DFT results

ordered Al₂Ge₄.₅Si₀.₅O₁₃ (space group P1̄, #2)
functional: r2SCAN+rVV10
modulus of rigidity: 150 GPa
Young's modulus of elasticity: 378 GPa

Ba₅AcZn₂Ta₄O₁₈ (space group P2/m, #10)
functional: r²SCAN
decomposition energy (negative if stable): 47 meV/atom
electronic DOS g(E_F): 0.29 per eV per atom